Computed values

Crystal & Functional & Al-Br bond length in the transition state (breaking bond) [Å] & Imaginary frequency of the transition state (magnitude, rigid slab) [1/cm] & Q$_{ads}$^TS (Bader, net) [e] & ZPE(TS) − ZPE(reactant state) [eV] \\
\hline
splitting of chemisorbed Al(C$_{2}$H$_{5}$)Br$_{2}$ into adsorbed Al(C$_{2}$H$_{5}$)Br and a bromine adatom on Al-terminated Al$_{3}$Ti(110) & rev-vdW-DF2 & 3.24 & 35 & -1.21 & -0.01 \\